With r2SCAN meta-GGA, we obtain for AlB2-type TiB2 in P6/mmm a shear modulus of 266 GPa and a Young's modulus of 596 GPa. In experiments on TiB2 (P6/mmm), the shear modulus is 259 GPa (ceramic, extrapolated to zero porosity) and the Young's modulus is 540 GPa (ceramic, hot pressed). Calculations on Rb2YSbSe2S2 in R-3m, #166 with vdW-DF3-opt2 yield a net moment of 0.00 μB per atom. With r2SCAN meta-GGA, we obtain for Zr3PbC2 in P6_3/mmc, #194 (non-spin-polarized) a shear modulus of 96.5 GPa and a Young's modulus of 237 GPa. With PBEsol+DMFT at 600 K with a fixed double counting, we obtain for Ni9Sn in P4/mmm, #123 (double counting: fixed, bands: pbesol, kelvin: 600) a magnetic ions' share of the states at the poorer edge of the gap by DMFT, taken as 0 if there is no gap or a wide band sets it of 0.00 %. Calculations on SrHfSnS5 in C2/m with r2SCAN meta-GGA yield a computed least direct gap of 1.43 eV. With r2SCAN+rVV10, we obtain for YPd3Bi3 in P6_3mc, #186 a net moment of 0.00 μB per atom. Calculations on In2O3 in P4_2/nmc, #137 with r2SCAN meta-GGA yield a net moment of 0.00 μB per atom. Calculations on Ra2SiO4 in P213 with r2SCAN meta-GGA (remark: the crystal is unstable) yield an energy given off in reacting with ice of 0.25 eV per molecule. Calculations on Y3MnO6 in P1 with r2SCAN+U yield a volume of 13.4 Å³ per atom. With r2SCAN+DMFT at 600 K with a fixed double counting, we obtain for KFeB3As in I4/mmm, #139 (double counting: fixed, bands: r2scan, kelvin: 600) a magnetic ions' share of the states at the poorer edge of the gap by DMFT, taken as 0 if there is no gap or a wide band sets it of 0.00 %. Calculations on Mn3SiSe5 in P222_1, #17 with r2SCAN+rVV10 yield a volume of 24.8 Å³ per atom. With HSE06 hybrid DFT, we obtain for Co3AlTiO8 in R-3m, #166 a computed band gap of 2.57 eV. Calculations on AlWN3 in R-3 with r2SCAN meta-GGA yield a density of 8.20 g/cm³, an energy above competing phases of 174 meV/atom and a cohesive energy of 5.95 eV/atom. Calculations on Ca3RhBi3 in Pmn2_1, #31 with r2SCAN+rVV10 yield a net moment of 0.00 μB per atom. Calculations on Pb7C2 in R-3m with r2SCAN meta-GGA yield an energy of formation of 0.71 eV per atom. Calculations on the (100) surface of LiFe4N4 in I4/m with r2SCAN meta-GGA yield a work function of 4.43 eV.